First-principles data

transition-state theory on rev-vdW-DF2//r²SCAN+rVV10 (no better than guessing on published processes) run on bare Mo(110) surface relative to amorphous SiO2 with 4.1 OH nm⁻², initial uptake of tricarbonyl(cycloheptatriene)molybdenum after the inhibitor aniline (100 Pa; a layer with a one-molecule gap in each cell wherever it stays), precursor pressure of 10 Pa (remark: this method missed its lab check on sticking probabilities; first steps on ideal surfaces, not a film's selectivity; one patch of a glass that a learned potential made; the limits are for a further step that takes 1 s or no time; the slab has a lower form; this approach missed its lab check on selectivity; uptake on Mo(110) may be too high; uptake on SiO2 may be too low) finished: lower limit of log10 of the uptake rate on Mo(110) over that on SiO2 (150 °C) = 5.8, lower limit of log10 of the uptake rate on Mo(110) over that on SiO2 (250 °C) = 5.8, lower limit of log10 of the uptake rate on Mo(110) over that on SiO2 (350 °C) = 5.7, upper limit of log10 of the uptake rate on Mo(110) over that on SiO2 (150 °C) = 7.6, upper limit of log10 of the uptake rate on Mo(110) over that on SiO2 (250 °C) = 9.6, upper limit of log10 of the uptake rate on Mo(110) over that on SiO2 (350 °C) = 11.0